Calculated properties

When the gas-phase dissociative ionization e⁻ + BH2(OSiMe3) → BH(OSiMe3)⁺ + H + 2 e⁻ is calculated with PBE0-D3(BJ)//ωB97X-D3(BJ) (remark: not checked against measurements), the thermochemical reaction threshold ΔE(0 K) is 9.86 eV.

We ran r2SCAN+rVV10 on Sc-doped m-HfO2 (P21/c), 6.25 cat% Sc, with 1.56% compensating O vacancies (epitaxially strained to the (001) plane of the polar phase at +3% biaxial strain, in its own lowest-energy orientation, single Hf30Sc2O63 SQS) and found that its mean net Bader charge of Sc is 2.11 e, its mean net Bader charge of Hf is 2.72 e and its mean net Bader charge of O is -1.36 e.

We ran PBE0-D3(BJ)//ωB97X-D3(BJ) on gaseous WCl4⁻ (quartet, anion of: tungsten tetrachloride) (remark: the doublet is spin-contaminated, so the true gap may differ much) and found that its electronic energy of the doublet relative to the quartet is 0.33 eV.

When a P–O defect pair (P_Si–O_i) in β-silicon nitride (charge -1, atom: P with 1 O at 1.49 Å and 3 N at 1.66 to 1.69 Å, part of the defect) is calculated with r2SCAN ΔSCF (remark: such values missed their lab check, which had only other elements), the P 2p BE shift referenced to the phosphorus-on-silicon defect with charge +1 is -1.74 eV, the initial-state contribution to the P 2p core-level shift relative to substitutional P on the Si site in charge state +1 is -1.88 eV and the final-state relaxation contribution to the P 2p BE shift (reference: P on the Si sublattice at charge +1) is 0.14 eV.

When the aqueous cleavage of the Si-Ge bond of SiH2(GeH3)-GeH3 (a cluster model of SiGe) by acid hydrolysis with H3O⁺ (3 further explicit waters, etchant at 1 mol/L, direct path with no adduct) is calculated with r2SCAN-D4/SMD//B3LYP-D4 (remark: this method missed its lab check; the change with temperature is unreliable; probably too high, as the hydronium must stay beside the bond; ωB97M-V's barriers for Ge and SiGe are far above those from measured etch rates), the log10(k_Eyring/s⁻¹) per bond at 80 °C with 1 mol/L etchant is -12.1 and the log10(k_Eyring/s⁻¹) per bond at 160 °C with 1 mol/L etchant is -9.3.

We ran r2SCAN+rVV10 on Zr(NEtMe)4 adsorbed on α-cristobalite SiO2(101) with 4.9 single silanols per nm² (coverage 0.61 per nm², reacted: ZrC12H34N4 (with H2 from the surface, on O)) (remark: this method missed its lab check; other products may be lower) and found that its adsorption energy with surface reaction, referenced to the gas-phase molecule (exothermic negative) is -2.93 eV.

When Sb incorporated on the Ga sublattice (SbGa) in gallium arsenide (GaAs) (charge state +1, 1 unpaired electron, free-carrier scattering neglected, defect concentration 1 × 10²⁰ cm⁻³) is calculated with r2SCAN + T-matrix and Boltzmann transport (remark: this method missed its lab check on dopants that give free carriers; the defect's scattering is probably a little low; leaves out scattering by the defect's spin or reorientation), the lattice thermal conductivity (T = 300 K, boundary mean free path Λ_b = 20 nm) is 5.46 W m-1 K-1, the lattice thermal conductivity (T = 300 K, boundary mean free path Λ_b = 100 nm) is 9.87 W m-1 K-1 and the lattice thermal conductivity (T = 300 K, boundary mean free path Λ_b = 1000 nm) is 14.5 W m-1 K-1.

When Ti adatom on a free-standing GaSe monolayer containing a single top-layer Se vacancy is calculated with r2SCAN+rVV10 (remark: this method missed its lab check; a lower state that displaces an atom of the sheet isn't counted), the E_b at the lowest-energy site, relative to the free atom (positive = bound) is 4.58 eV, the energy change on moving one Ti atom from the bulk to its most stable site is 0.30 eV and the most favorable site energy, adatom on the perfect sheet as reference is -3.44 eV.